Simulation summary

| compound | symmetry | case | functional | remark | energy of substitution [eV] |
|---|---|---|---|---|---|
| Hf₂SSeTe₂ | Cm, no. 8 | iodine incorporated on the sulfur sublattice (I_S) (site 2 of 2), sublattice concentration 1/4 | PBE+D3(BJ) | - | 0.86 |
| In₂GaAlO₆ | R3, no. 146 | mercury incorporated on the gallium sublattice (Hg_Ga), sublattice concentration 1/4 | MACE-MPA-0 (machine-learned potential) | - | 4.94 |
| SnGe₂Te₃ | Cm, no. 8 | antimony incorporated on the tin sublattice (Sb_Sn), sublattice concentration 1/4 | vdW-DF2 | doubtful: it includes the strain energy of another functional's geometry | 1.47 |
| GaAl₂N₃ | Cm, no. 8 | mercury incorporated on the aluminum sublattice (Hg_Al) (site 4 of 4), sublattice concentration 1/12 | PET-OMat-S+D3(BJ) (machine-learned potential) | - | 6.69 |
| rutile VO2 | P42/mnm | Nb substituting for V, 1 in 8 | DFT (LDA) | - | -0.99 |
| ordered Sc₀.₅In₀.₅N | R3̄m, no. 166 | lead incorporated on the indium sublattice (Pb_In), -2% biaxial strain in the (0001) plane (cubic {111}), 1 in 7 substituted | DFT-PBEsol | - | 2.72 |
| Te | P3₁21, no. 152 | antimony substitutional (Sb_Te), sublattice concentration 1/27 | PBEsol+D3(BJ) | doubtful: it includes the strain energy of another functional's geometry | -0.28 |
| TaWSi₂C₄ | P3m1, no. 156 | boron incorporated on the carbon sublattice (B_C) (next to 3 Si and 1 Ta), sublattice concentration 1/16 | DFT (r2SCAN) | - | 1.28 |
| TaMoS₄ | Pmmn, no. 59 | arsenic incorporated on the sulfur sublattice (As_S) (next to 1 Mo and 2 Ta), sublattice concentration 1/16 | optB88-vdW | doubtful: it includes the strain energy of another functional's geometry | 2.63 |
| TiSnF₈ | Cmmm, no. 65 | bismuth incorporated on the titanium sublattice (Bi_Ti), sublattice concentration 1/4 | DFT (LDA) | doubtful: it includes the strain energy of another functional's geometry | 8.68 |
| Al2PSb | P-4m2 | Sn substituting for Sb, 1 in 8 | DFT-PBEsol | doubtful: it includes the strain energy of another functional's geometry | 1.19 |
| NbNiSi | F-43m | Mn substituting for Nb, 1 in 8 | DFT-PBEsol | - | -0.03 |
| LaCu₂Ge₂ | I4/mmm, no. 139 | ruthenium incorporated on the copper sublattice (Ru_Cu), sublattice concentration 1/10 | PET-OMat-S (machine-learned potential) | - | 0.18 |
| Ca₃PI₃ | I4₁32, no. 214 | tellurium incorporated on the iodine sublattice (Te_I), sublattice concentration 1/12 | MACE-MPA-0 (machine-learned potential) | - | 0.97 |
| Li₂AuGa | F4̄3m, no. 216 | silicon incorporated on the gallium sublattice (Si_Ga), sublattice concentration 1/8 | DFT (r2SCAN) | - | 0.17 |
| C15 ZrMo₂ | Fd3̄m, no. 227 | titanium incorporated on the zirconium sublattice (Ti_Zr), sublattice concentration 1/8 | DFT (r2SCAN) | doubtful: it includes the strain energy of another functional's geometry | 0.51 |